1. tetragonal Pd<sub>5</sub>Ag(110) surface [P4/mmm, no. 123], 11.7 Å thick film: optB88-vdW (remark: doubtful: it includes the strain energy of another functional's geometry) γ<sub>surf</sub> 1.65 J m-2
2. monoclinic ordered In<sub>0.5</sub>Ga<sub>1.5</sub>Se<sub>2</sub>Te [Cm, no. 8]: HSE06 formation energy -0.57 eV per atom
3. orthorhombic VPd<sub>5</sub> [Cmmm, no. 65]: BEEF-vdW (remark: doubtful) average volume per atom 15.3 Å³ per atom
4. tetragonal NiCu<sub>3</sub>(110) surface [P4/mmm, no. 123], 5.3 Å thick film: r2SCAN+rVV10 γ<sub>surf</sub> 2.30 J m-2
5. tetragonal LaRu<sub>2</sub>Si<sub>2</sub>N [I4/mmm, no. 139], substitutional Ge on the Si site, 5.56% Ge substitution: r²SCAN near-Fermi-level density of states (DOS, window half-width ≈ 0.4 eV) 0.333 states/eV per atom
6. tetragonal Nb<sub>8</sub>Ni(110) surface [I4/mmm, no. 139], 20.3 Å thick film: r²SCAN mean nearest-neighbor separation 2.758 angstrom, film thickness (nucleus to nucleus) 18.01 angstrom, closest atom–atom distance 2.680 angstrom
7. triclinic ordered Al<sub>1.5</sub>Ga<sub>0.5</sub>Te<sub>5</sub> [P1, no. 1]: r2SCAN0 (remark: doubtful: it includes the strain energy of another functional's geometry) mixing energy relative to Al<sub>2</sub>Te<sub>5</sub> and Ga<sub>2</sub>Te<sub>5</sub> in the C2/m structure 0.578 meV/atom
8. Ta2VMoC2 [P3m1], neutral V-on-Mo antisite, 24-atom cell: r²SCAN near-Fermi-level density of states (DOS, window half-width ≈ 0.4 eV) 0.407 states/eV per atom
9. triclinic Ta<sub>4</sub>Pd [P-1, no. 2]: r²SCAN compression modulus 207 GPa
10. monoclinic Pd<sub>4</sub>AuSn(100) surface [C2/m, no. 12], 12.5 Å thick film: GGA-PBEsol E<sub>vac</sub> − E<sub>F</sub> 4.57 eV
11. ScSeCl [Pmmn], sheet, 1 layer: LDA electron affinity 4.68 eV
12. MoPd5 [P-62m], (10-10) surface, 16.5 Å film: PET-OMAD-S (machine-learned potential) γ<sub>surf</sub> 1.93 J m-2
13. hexagonal B2Fe3U [P6/mmm], neutral iron vacancy, supercell size: 36 atoms, reference: pure elements: LDA (remark: doubtful: it includes the strain energy of another functional's geometry) E<sub>f</sub> 2.50 eV
14. monoclinic ordered InAs<sub>0.8</sub>Sb<sub>0.2</sub> [Cm, no. 8], neutral vacant As site (site 1 of 2), 30-atom supercell: r²SCAN average outward displacement of the defect's nearest neighbors -0.215 angstrom, largest displacement of a host atom 0.889 angstrom
15. orthorhombic zinc orthovanadate [Cmce, no. 64], substitutional Ti on the Zn site (site 2 of 2), 1 of 6 replaced: PBEsol+DMFT maximum dynamically screened moment of a d shell in the paramagnetic state 0.951 μB, maximum equal-time d-shell moment 1.601 μB
16. monoclinic Zr<sub>4</sub>AsSe<sub>3</sub>S<sub>2</sub> [C2/m, no. 12]: HSE06 near-Fermi-level density of states (DOS, window half-width ≈ 0.4 eV) 0.310 states/eV per atom